1. (010) intermetallic HfNb2Sn surface (P21/m), 5.4 Å film: r2SCAN density of states within about 0.2 eV of the Fermi energy 1.092 states/eV per atom
2. Sb6S3Se2Te4 (Cm): r2SCAN+D3(BJ) average volume per atom 29.0 A^3/atom
3. (110) L10 NiFe surface (P4/mmm), 8.7 Å film: PBEsol density of states within about 0.2 eV of the Fermi energy 0.878 states/eV per atom, spin polarisation near the Fermi level -59.27 %, largest local magnetic moment (spin contribution) 2.888 μB
4. Zr2Co2Cu (P4/mbm): r2SCAN a 6.810 angstrom, lattice parameter c 3.307 angstrom, crystallographic density D_x 7.878 g/cm³, average distance from each atom to its closest neighbor 2.545 angstrom, shortest interatomic distance 2.516 angstrom
5. cadmium zinc selenide (Cd5Zn2Se7) (R3m), Bi_Se defect (site 3 of 7), 1 in 21: TM (remark: doubtful: it includes the strain energy of another functional's geometry) substitution energy 2.49 eV
6. intermetallic TaIr4Al5 (P4/mmm): r2SCAN+SOC density of states within about 0.4 eV of the Fermi energy 0.245 states/eV per atom
7. (010) InAl3As3Sb surface (Cm), 10.4 Å film: HISS theoretical band gap E_g 1.62 eV
8. Ta2NbSbO10 (Cm): PBEsol a 7.721 angstrom, lattice constant b 7.682 angstrom, lattice parameter c 6.827 angstrom